{"compound": "MgAg3ZnGa", "space_group": "P21/m", "system": "(100) face, 14.8 Å thin film", "method": "r2SCAN-L", "remark": "doubtful: it includes the strain energy of another functional's geometry", "γ_surf [J/m2]": 0.91}
{"compound": "LiCaCoH6", "space_group": "F-43m", "system": "(110) face, 4.7 Å thin film", "method": "LDA", "remark": "doubtful: it includes the strain energy of another functional's geometry", "γ_surf [J/m2]": 0.65}
{"compound": "Ni2CuAl", "space_group": "I-4m2", "system": "(100) face, 7.1 Å thin film", "method": "SevenNet-l3i5 (machine-learned potential)", "γ_surf [J/m2]": 2.06}
{"compound": "Ba2SrS3", "space_group": "P-3m1", "system": "(10-10) face, 11.4 Å thin film", "method": "LDA", "remark": "doubtful: it includes the strain energy of another functional's geometry", "γ_surf [J/m2]": 1.01}